Crystal  Space group  Functional  Result  experiment
La₅Ir₂Pt₂  Cmce, #64  r2SCAN  density 10.43 g/cm³; energy above competing phases 38 meV/atom; cohesive energy 5.98 eV/atom; states at Fermi level 0.52 per eV per atom  -
Hf₃C₂O  C2/m, #12  r2SCAN  density 12.94 g/cm³; energy above competing phases 46 meV/atom; cohesive energy 7.86 eV/atom; states at Fermi level 0.24 per eV per atom  -
Rb₂CaCl₄  I4/mmm, #139  r2SCAN+rVV10  density 2.56 g/cm³; energy above competing phases 25 meV/atom; cohesive energy 3.82 eV/atom  -
Ca8Y7Bi8GaSe32  Cm  HSEsol  density 5.54 g/cm³  -
Y₂AgAl₃  R3̄m, #166  r2SCAN  density 5.01 g/cm³; energy above competing phases 14 meV/atom; cohesive energy 4.17 eV/atom; states at Fermi level 0.59 per eV per atom  -
SrMo4O12  Im-3m  r2SCAN+U  density 4.88 g/cm³; energy above competing phases 91 meV/atom; states at Fermi level 0.17 per eV per atom  -
Ti₁₀Si₃As₃  P6̄2m, #189  r2SCAN  density 5.26 g/cm³; energy above competing phases 15 meV/atom; cohesive energy 5.23 eV/atom; states at Fermi level 0.67 per eV per atom  -
Ba₃Mn₂O₈  R3̄m, #166  r2SCAN+U  density 5.33 g/cm³; energy above competing phases 1 meV/atom  density = 5.25 g/cm³